We ran r²SCAN on r²SCAN+rVV10 geometries on a Cl atom (in Cl3Hf; bonded to Hf; Cl-Hf 2.34 Å) of reacted HfCl4 (split into Cl3Hf (on Hf and O) and Cl (on Hf)) on bare, unpassivated amorphous HfO2 (surface coverage 0.84 nm⁻²) (remark: one small patch, and a learned potential made the glass; other products may be lower) and found that its ground-state Bader charge of Cl is -0.62 e, its Bader charge on Cl in the core-hole state, including the charge of the hole is 0.10 e and its number of electrons gained by the adsorbate on core-hole formation from Bader analysis, which overestimates the charge transfer is 0.20.
We ran r²SCAN on r²SCAN+rVV10 geometries on a Cl atom (in Cl3Si; bonded to Si; one of 2 alike) of reacted SiCl4 (split into Cl3Si (on Cu and O) and Cl (on Cu)) on bare Cu2O(111) (coverage 0.81 per nm²) (remark: another termination may be more stable; the surface is metastable, as it has a lower form; includes a rearrangement of the slab; other products may be lower) and found that its ground-state Bader charge of Cl is -0.72 e.